First-principles data

- tetragonal Ti2ZnN2 (No. 99): PET-OMAD-S (machine-learned potential) G_Hill 30.17 GPa, polycrystalline Young's modulus (Hill) 82.63 GPa, elastic constant C11 196.3 GPa, elastic constant C12 155.3 GPa, elastic constant C13 51.40 GPa, elastic constant C33 121.5 GPa